Calculated properties

## substitutional defect Ti_S in an unsupported 2H-MoS2 sheet one monolayer thick
rev-vdW-DF2 results
q at E_F = E_VBM + E_g/2: 0.00 e

## W adatom on a freestanding 2H-WSe2 monolayer
rev-vdW-DF2 results
q at E_F = E_VBM + E_g/2: 0.00 e

## an adatom of F on free-standing monolayer 1T-PtSe2
r2SCAN+rVV10 results
q at E_F = E_VBM + E_g/2: 0.00 e

## W vacancy next to an sulfur vacancy in free-standing monolayer 2H-WS2
rev-vdW-DF2 results
q at E_F = E_VBM + E_g/2: 0.00 e

## substitutional defect Se_Te in an unsupported 2H-MoTe2 sheet one monolayer thick
r2SCAN+rVV10 results
q at E_F = E_VBM + E_g/2: 0.00 e

## C on B's site beside P on N's site in free-standing monolayer h-BN
HSE06 results
q at E_F = E_VBM + E_g/2: 0.00 e
most positive stable charge state: 1 e
smallest stable q (signed): -1 e